reaction Pt(cyclo[CCHCHCHCH])(CH3)3* → Pt(CH3)3* + cyclo[CCHCHCHCH]* on Si-terminated PtSi(011) (axes b < a < c) by rev-vdW-DF2 => Pt-C separation at the saddle point for the dissociating bond 2.59 Å, rigid-slab imaginary frequency at the first-order saddle point, given as a positive number 158 1/cm, net adsorbate charge at the transition state from Bader analysis -1.36 e, ZPE correction to E_a,fwd -0.02 eV
reaction Pt(MeCp)(CH3)2* → Pt(MeCp)(CH3)* + CH3* on Pt(111) by rev-vdW-DF2 => Pt-C separation at the saddle point for the dissociating bond 2.19 Å, rigid-slab imaginary frequency at the first-order saddle point, given as a positive number 259 1/cm, net adsorbate charge at the transition state from Bader analysis 0.26 e, ZPE correction to E_a,fwd -0.07 eV